Within rev-vdW-DF2, CH3C(O)CHCCH2 adsorbed on Sc/Si-terminated ScSi(010) (axes c < a < b) (remark: the program warned about an electronic state) is found to have a d(C_ads–Sc_surf), shortest of 2.32 Å, a d(H_ads–Sc_surf), shortest of 2.14 Å, a d(O_ads–Sc_surf), shortest of 2.01 Å, a r_max(C–C), adsorbate-internal bonds of 1.51 Å and a r(C–O) within the adsorbate of 1.32 Å.